Simulation summary

## a-InGaZnO₄ cooled at a rate of 3 × 10¹² K/s, In atom (bonded to 5 O; 3.28 Å from the defect) at an O vacancy holding two H (charge +2; as one H on metal and a hydroxyl; the missing O was bonded to 3 In and 1 Zn; nearest metals In at 2.1 Å, In at 2.1 Å, In at 2.6 Å, Zn at 2.7 Å and Ga at 3.2 Å)
LAK on r2SCAN geometries results
remark: such values missed their lab check, which had only other elements; a learned potential made the glass
quadrupole coupling C_Q of ¹¹⁵In: -128 MHz

## amorphous SiO2 with 4.1 OH per nm², reaction O-H* + RuCp2 → O-Ru(C5H5)* + CpH (RuCp2 = bis(cyclopentadienyl)ruthenium), 1.45 nm² cell
optB88-vdW//r2SCAN+rVV10 results
remark: not checked against measurements; includes a surface proton's move; one patch of a glass that a learned potential made; the reference surface relaxed to a lower form; the slab has a lower form
reaction energy (from the separated reactants to the adsorbed products): 0.21 eV
reaction energy (from the separated reactants to the separated products): 1.29 eV
desorption energy of the gaseous product: 1.08 eV